Formula, Space group, Case, Theory, Calculated bandgap energy [eV]
hexagonal Ga3 Rh1 Y2, #194, "(10-10) slab, 14.2 Å thin film", r2SCAN, 0.00
Ag1 Ni1 Pt2, -, "(11-20) film, ~8 Å thick, outermost Ag replaced by Cu", HSE06, 0.00